First-principles data

| formula | space group | case | functional | typical distance from Mn to the nearest Mn [Å] | typical distance from Mn to the nearest Mo [Å] | typical distance from Mo to the nearest Mo [Å] |
|---|---|---|---|---|---|---|
| Mo | Im$\bar{3}$m | random substitution of molybdenum by manganese, 3.0 for every 100 sites of the host lattice, starting from ferromagnetic order | PBEsol | 5.29 | 2.68 | 2.69 |